Calculated properties

r2SCAN+rVV10 shifted to the HSE06 gap gives Tl$_{2}$AgAsCl$_{6}$ (space group I4/m) a theoretical onset above band gap of 0.96 eV, an onset of direct absorption at 10 per μm of 3.36 eV, a direct absorption at 589 nm of 0.00 per μm and an efficiency of an ideal solar cell 0.5 μm thick by direct absorption of 1.4 %. r²SCAN predicts that Ca2Sc2Si2O (space group I4/mmm) has an absorption of a small sphere in water (400 to 700 nm) of 15 μm²/μm³ and an absorption of a small sphere in water (700 to 1350 nm) of 5.0 μm²/μm³. r²SCAN gives LaTi$_{2}$Fe$_{9}$ (space group R$\bar{3}$m) a magnetic moment of 1.50 μB per atom. HSE06 gives C$_{3}$H$_{7}$N$_{2}$NaO$_{5}$ (space group P2$_{1}$2$_{1}$2$_{1}$) a theoretical least direct gap of 5.40 eV and a theoretical band gap with spin-orbit coupling of 5.40 eV. r2SCAN+rVV10 gives AcTeI (space group Pmmn) a theoretical band gap of 2.46 eV. r²SCAN predicts that La7Mg (space group Fm-3m) has an electrons per atom (filled shells, La 5d) of 2.4, a band centre from the Fermi level (filled shells, La 5d) of -0.89 eV, an electrons per atom (filled shells, La 4f) of 0.1 and a band centre from the Fermi level (filled shells, La 4f) of -0.56 eV. r²SCAN predicts that La$_{2}$Mg$_{3}$Cu$_{2}$Al (space group Cm) has a resistivity times mean free path along worst axis of 24.8 ×10⁻¹⁶ Ω m². r2SCAN+rVV10 gives ULi₂I₆ (space group No. 162) an energy above hull of 0.0 meV/atom, a cohesive energy of 3.22 eV/atom, a density of 5.18 g/cm³ and a formation energy with spin-orbit coupling of -1.212 eV/atom.